First-principles data

| Compound | Case | Method | Remark | in-plane surface stress τ in the direction of the 4.75 Å cell vector (positive in tension) [N/m] | Surface stress ⊥ 4.75 Å cell edge (+ tensile, − compressive) [N/m] | Shear surface stress abs(f<sub>12</sub>) (axis 1 along the 4.75 Å lattice vector) [N/m] |
|---|---|---|---|---|---|---|
| freestanding corundum-type Al<sub>2</sub>O<sub>3</sub> (α phase, R-3c) nanosheet with (0001) faces and a thickness of 8 cation layers | reference cell for hkl: 4.8 × 4.8 × 13.0 Å, adsorbate loading per face: 1 H<sub>2</sub>O per 20 Å² | r²SCAN+rVV10 | not checked against measurements | -2.15 | -2.22 | 1.18 |